Computed values

β-Si3N4 in P63/m, Ge on Si's site next to O on N's site, charge 0, spin 1/2, on the N site with 3 Si at a mean 1.73 Å, about Cs symmetry, nucleus: Si with 4 N at 1.71 to 1.76 Å, 2.78 Å from the atom with the most spin, mean of 2 alike by r²SCAN on HSE06 geometries (remark: this charge is never the stable one) => net unpaired spin inside the atomic Voronoi polyhedron 0.002 electrons
diamond cubic silicon in Fd3̄m, Al_Si-Feᵢ, charge 0, spin 3/2, about Cs symmetry, nucleus: Si with 4 Si at 2.32 to 2.35 Å, 4.82 Å from the atom with the most spin by r²SCAN on HSE06 geometries => net unpaired spin inside the atomic Voronoi polyhedron 0.033 electrons
zincblende Si₀.₅Ge₀.₅, Va_Ge, an ordered alloy, charge -3, spin 1/2, about C2v symmetry, nucleus: Ge with 4 Si at 2.40 to 2.43 Å, 6.51 Å from the atom with the most spin, mean of 2 alike by DD-PBE0 on HSE06 geometries (remark: a lower, rearranged state exists; the state is in doubt) => net unpaired spin inside the atomic Voronoi polyhedron 0.016 electrons
m-hafnium dioxide, Ti_Hf-Va_O, charge -2, spin 1, on the O site with 4 Hf at a mean 2.20 Å, about C1 symmetry, nucleus: Hf with 7 O at 2.08 to 2.27 Å, 3.39 Å from the atom with the most spin by HSE06 => net unpaired spin inside the atomic Voronoi polyhedron 0.006 electrons, d contribution to the site's PAW-sphere spin magnetisation 0.005 electrons
bixbyite yttrium(III) oxide, Va_O, charge -1, spin 1/2, about C1 symmetry, nucleus: Y with 6 O at 2.25 to 2.34 Å, 3.85 Å from the atom with the most spin by PBEsol on HSE06 geometries => net unpaired spin inside the atomic Voronoi polyhedron 0.073 electrons
alpha-quartz silicon dioxide, B_Si-Mg_Si, charge -2, spin 1/2, about C1 symmetry, nucleus: Si with 4 O at 1.59 to 1.63 Å, 3.09 Å from the atom with the most spin by DD-PBE0 on HSE06 geometries => net unpaired spin inside the atomic Voronoi polyhedron -0.001 electrons
zinc-blende GaP in F-43m, O on P's site, charge 0, spin 1/2, about C3v symmetry, nucleus: P with 4 Ga at 2.36 Å, 5.95 Å from the atom with the most spin, mean of 3 alike by PBEsol on HSE06 geometries => net unpaired spin inside the atomic Voronoi polyhedron 0.017 electrons
wurtzite zinc(II) oxide in P6₃mc, Fe_Zn, charge +1, spin 5/2, about C3v symmetry, nucleus: Fe with 4 O at 1.89 to 1.90 Å, part of the defect and with the most spin by DD-PBE0 on HSE06 geometries => net unpaired spin inside the atomic Voronoi polyhedron 4.196 electrons
4H-silicon carbide, Cu_Si, 4H polytype, charge -2, spin 1/2, on the hexagonal site of Si, about Cs symmetry, nucleus: Cu with 4 C at 2.01 to 2.05 Å, part of the defect and with the most spin by DD-PBE0 on HSE06 geometries => net unpaired spin inside the atomic Voronoi polyhedron 0.402 electrons
wurtzite GaN in P63mc, As on N's site, charge +1, spin 1/2, about C1 symmetry, nucleus: N with 4 Ga at 1.93 to 1.97 Å, 3.2 Å from the atom with the most spin by r²SCAN on HSE06 geometries => net unpaired spin inside the atomic Voronoi polyhedron 0.087 electrons
sinoite (disilicon dinitride oxide), N_O-Va_O, charge +2, spin 1/2, about Cs symmetry, nucleus: Si with 1 O at 1.62 Å and 3 N at 1.71 to 1.73 Å, 3.88 Å from the atom with the most spin, mean of 2 alike by r²SCAN on HSE06 geometries => net unpaired spin inside the atomic Voronoi polyhedron 0.000 electrons
monoclinic ordered Hf₀.₅Zr₀.₅O₂ in Pc, Va_O-Hᵢ, polar orthorhombic phase, Hf and Zr in alternate (001) planes, charge -2, spin 1/2, on the O site with 1 Hf and 2 Zr at a mean 2.11 Å, about C1 symmetry, nucleus: Hf with 1 H at 2.02 Å and 6 O at 2.03 to 2.19 Å, 3.7 Å from the atom with the most spin by HSE06 => net unpaired spin inside the atomic Voronoi polyhedron 0.015 electrons, local s-channel spin population (PAW-sphere projection) 0.001 electrons, integrated p spin density inside the atomic PAW sphere 0.001 electrons, d contribution to the site's PAW-sphere spin magnetisation 0.016 electrons
α-aluminium oxide, Fe_Al, charge -1, spin 2, about C1 symmetry, nucleus: Fe with 6 O at 1.95 to 2.16 Å, part of the defect and with the most spin by PBEsol on HSE06 geometries => net unpaired spin inside the atomic Voronoi polyhedron 3.524 electrons
zinc-blende InP in F-43m, vacancy of In, charge 0, spin 1/2, about Cs symmetry, nucleus: P with 4 In at 2.55 to 2.59 Å, 2.59 Å from the atom with the most spin by PBEsol on HSE06 geometries (remark: a lower, rearranged state exists; the state is in doubt) => net unpaired spin inside the atomic Voronoi polyhedron 0.058 electrons